With PBEsol, we obtain for the band of the antisymmetric Ga-O stretch of OH bonded to Ga (one mode per cell) at the reacting site before the step Ga-O-H* + HfCl4 → Ga-O-HfCl3* + HCl (earlier: GaMe3 binds at O-H and loses Me as CH4, then H2O replaces the grafted group's Me with OH, releasing CH4 (twice)) on α-cristobalite SiO2(101) surface with 4.9 single silanol groups per nm² (simulation cell of 1.6 nm²) (remark: not checked against measurements; another conformer than in r2SCAN+rVV10; less sure, as it couples to atoms that were held; rough, from few k-points) an absolute IR intensity A per cell (E ∥ surface, both directions summed) of 740 km/mol.